Calculated properties

1. NaTl₃V₂O₆F₂ (P-3m1): r²SCAN+rVV10 ΔEf -2.2 eV/atom
2. Ta4WC3 (P63/mmc): DFT-r2SCAN ΔEf -0.5 eV/atom
3. CsSb₂F₇ (C2/c): DFT-r2SCAN ΔEf -2.7 eV/atom
4. SbBrCl₄ (Pmmn): r²SCAN+D4 ΔEf -0.8 eV/atom
5. MgF₂·5H₂O (P-1): r²SCAN+D3 ΔEf -1.5 eV/atom
6. Nd₂Th₃O₉ (I-4m2): DFT-r2SCAN ΔEf -3.9 eV/atom
7. TlF₃ (Im-3), without spin polarization: DFT-PBE ΔEf -1.8 eV/atom; vs expt.: TlF3 (Pnma): formation enthalpy = -136.9 kcal/mol (298 K)
8. Ba₄Fe₂S₄I₅ (I4/m): r²SCAN+rVV10 ΔEf -1.8 eV/atom
9. SiIBr₂ (C2/m): r²SCAN+D4 ΔEf -0.7 eV/atom
10. Pb₂InI₅ (I4/mcm): r²SCAN+rVV10 ΔEf -0.7 eV/atom
11. Sr₃Bi₂Fe₂O₉ (Imm2): r²SCAN+U ΔEf -2.1 eV/atom
12. RhSCl (R3m): r²SCAN+rVV10 ΔEf -0.8 eV/atom
13. ReOs9 (R3m): DFT-r2SCAN ΔEf 0.0 eV/atom
14. Sr5Mn5Zn4Ge10 (I-4): DFT-r2SCAN ΔEf -0.4 eV/atom
15. Bi₂InO₃I₃ (Pmmn): r²SCAN+rVV10 ΔEf -1.1 eV/atom
16. LuPtSn (F-43m): DFT-PBEsol ΔEf -1.0 eV/atom
17. LiNbSe2 (P31m): r²SCAN+rVV10 ΔEf -1.2 eV/atom
18. K₆TcAs₄ (P6₃mc): DFT-r2SCAN ΔEf -0.5 eV/atom
19. Ca₂AsH (P-3m1): DFT-PBE ΔEf -0.6 eV/atom
20. ScNbGe (I4/mmm): DFT-r2SCAN ΔEf -0.7 eV/atom
21. Ca₂AlAsS₂ (R3m): DFT-r2SCAN ΔEf -1.8 eV/atom
22. Rb₂TlBiS₃ (P-1): r²SCAN+rVV10 ΔEf -0.9 eV/atom
23. Yb₂AlSi₂ (Immm): DFT-r2SCAN ΔEf -0.6 eV/atom
24. CaYAlO₄ (Cmcm): DFT-r2SCAN ΔEf -3.5 eV/atom